First-principles data

compound & theory & remark & result \\
\hline
L-Mg2NF (001) covered by cubic CdTe (100) & r2SCAN+rVV10 with HSE06 band edges & - & valence-band edge of the film above that of the substrate 0.780 eV; conduction-band edge of the film above that of the substrate -1.60 eV \\
fcc Al (100)/tetragonal WB (001) interface & r2SCAN+rVV10 & - & separation work 3.25 J/m^2; shortest interfacial contact distance 2.22 Å; contact potential across the interface -0.339 eV \\
orthorhombic CaH2 (001) covered by monoclinic As2Te3 (001) & r2SCAN+rVV10 with HSE06 band edges & - & valence-band edge of the film above that of the substrate 1.13 eV; conduction-band edge of the film above that of the substrate -2.33 eV \\
P4/mmm NbIr(110) on Pa-3 ZnSe2(100) & r2SCAN+rVV10 & - & shortest interfacial contact distance 2.46 Å; interface dipole potential step ΔV -0.515 eV \\
rhombohedral MgPdF6 (0001)/α-AlAsO4 (0001) interface & r2SCAN+rVV10 & - & separation work 1.32 J/m^2; shortest interfacial contact distance 1.80 Å; interface dipole potential step ΔV -0.141 eV \\
P-4m2 AlInP2(100) [zincblende (110)] on Fm-3m Mg2Si(111) & r2SCAN+rVV10 & - & separation work 0.907 J/m^2; shortest interfacial contact distance 2.46 Å; interface dipole potential step ΔV 1.55 eV \\
hexagonal Pt2B (0001)/hexagonal WC (11-20) interface & r2SCAN+rVV10 & - & separation work 4.31 J/m^2; shortest interfacial contact distance 2.14 Å; contact potential across the interface 0.641 eV \\
cubic ScPt (110)/cubic RbHgF3 (100) interface, coincidence cell 2 & r2SCAN+rVV10 & this method failed a lab check: work of separation & separation work 3.61 J/m^2 \\
GaN/Sm0.9Nb0.1O1.6 interface & r2SCAN with hybrid band edges & a learned potential made the glass; 4f levels left out & VBO (hole barrier) 0.943 eV \\
cubic TiN (100)/orthorhombic MoO3 (100) interface & r2SCAN+rVV10 & - & shortest interfacial contact distance 1.91 Å; interface dipole potential step ΔV -3.79 eV \\
film of tetragonal Y2BiO2 (001) on tetragonal InGaP2 (100) [zincblende (110)], coincidence cell 2 & r2SCAN+rVV10 with HSE06 band edges & this method failed a lab check: a barrier's change between two metals on one substrate & barrier height ΦBn 1.38 eV; barrier height ΦBp 0.398 eV \\
orthorhombic Ge2ON2 (010)/rhombohedral IrF3 (10-11) interface, coincidence cell 2 & r2SCAN+rVV10 & - & separation work 1.76 J/m^2; shortest interfacial contact distance 1.89 Å; interface dipole potential step ΔV -0.887 eV \\